Task: estimate the LDA result for Al2As5Ga2In [Cm].
Answer: direction-averaged hole mass mh (harmonic mean) 0.126 m₀

Q: What does PBE give for the (11-20) surface of ScAlO3 [R3c] (7.6 Å film)?
A: The E_vac − E_CBM is 2.96 eV.

Task: estimate the PET-OMat-S (machine-learned potential) result for YSc2InN4 [R-3m].
Answer: elastic stiffness c44 91.18 GPa

Task: estimate the LDA result for Cd2HgMg2Te6Zn [C2].
Answer: isotropic aggregate VP 3.378 km s⁻¹, transverse wave speed cT in a polycrystalline solid 1.635 km s⁻¹ and θD^el 172.9 K

Q: What does r2SCAN give for AsGa2Sb(11-20) surface [R3m] (10.4 Å film) (remark: doubtful: it includes the strain energy of another functional's geometry)?
A: The surface formation energy is 0.56 J m⁻².

Task: estimate the PET-OMat-S (machine-learned potential) result for GeNi8Si7 [Pm].
Answer: ΔEf -0.45 eV per atom

Q: What does PBEsol give for Sc2Ge4TaNbO16 [C2]?
A: The ρ is 6.321 g/cm^3, the average nearest-neighbour interatomic distance is 1.830 Å, the lattice constant a is 6.782 Å, the length of lattice vector b is 10.40 Å, the lattice constant c is 6.782 Å and the angle β between the conventional lattice vectors a and c is 90.00 degrees.

Task: estimate the PBE result for Rb8S3Se [Pm-3m].
Answer: mean electronic dielectric constant ε∞ 3.224, polarization-averaged long-wavelength refractive index 1.796 and ne − no 0.000

Q: What does PBEsol give for a (11-20) film of HfZr (about 10 Å thick) (remark: doubtful)?
A: The DOS within ~0.2 eV of EF is 0.914 states/eV per atom.

Task: estimate the PBEsol result for the (110) surface of Fe2Co2PtNi [P4/mmm] (8.2 Å film).
Answer: maximum local spin moment 3.010 Bohr magnetons

Q: What does rSCAN give for a neutral Ge-on-Si antisite (6-fold site) in GeSi5N8 [F-43m] (28-atom cell, from the pure elements) (remark: doubtful: it includes the strain energy of another functional's geometry)?
A: The formation energy E_f is 2.78 eV.

Task: estimate the PBEsol result for NbO4Ti [Cmmm].
Answer: DOS within ~0.2 eV of EF 0.572 states/eV per atom

Task: estimate the PW91 result for Hg2PBr [R3m].
Answer: DOS within ~0.2 eV of EF 0.124 states/eV per atom

Q: What does r2SCAN give for a neutral Si vacancy (next to 2 Ni, 2 Ru and 6 Si) in Ni3RuSi8 [Cmmm] (24-atom cell, from the pure elements) (remark: doubtful: it includes the strain energy of another functional's geometry)?
A: The formation energy E_f is 1.26 eV.

Q: What does PBEsol give for neutral interstitial N in NOTi2 [R-3m] (28-atom cell, from the pure elements)?
A: The formation energy E_f is 2.06 eV.

Q: What does LDA give for As2CdSn(11-20) surface [R-3m] (6.0 Å film)?
A: The vacuum work function is 4.60 eV.

Task: estimate the PET-OMat-S (machine-learned potential) result for a Mn atom occupying a Fe lattice site in FeLiP [P4/nmm] (1 in 8).
Answer: substitution energy E_sub 0.22 eV

Task: estimate the PET-MAD-S 1.6+D3(BJ) (machine-learned potential) result for AgLi2NbS4 [P-42m].
Answer: B0 17 GPa

Task: estimate the BLYP+D3(BJ) result for the (11-20) surface of wurtzite CdSe [P63mc] (8.6 Å film).
Answer: surface formation energy 0.53 J m⁻²

Q: What does WC give for V(110) surface [Im-3m] (8.5 Å film) (remark: doubtful: it includes the strain energy of another functional's geometry)?
A: The surface formation energy is 2.57 J m⁻².
Experiment gives V (bcc, Im-3m) a mean surface energy of 2.5 J/m².

Q: What does PBEsol give for the (100) surface of FeBiI [Pmn21] (3.7 Å film)?
A: The magnetic moment per atom is 0.69 Bohr magnetons per atom.

Q: What does HSEsol give for B substituting for Si (site 2 of 4) in Si6CGe5 [Pmm2] (1 in 12) (remark: doubtful: the step to a band edge, which was taken from another method's bands, may not hold here)?
A: The computed HOMO-LUMO gap is 0.000 eV.

Q: What does r2SCAN+rVV10 give for LiSc(110) surface [P4/mmm] (12.5 Å film)?
A: The vacuum work function is 3.16 eV.

Task: estimate the PBE result for a (11-20)-oriented film of AsGaInN (about 8 Å thick (on the ordered crystal's own axes), with P for the outermost As).
Answer: average nearest-neighbour interatomic distance 2.085 Å, geometric thickness (center to center of the outermost atoms) 6.540 Å and nearest-neighbor distance between a substituted site and the rest of the film 2.314 Å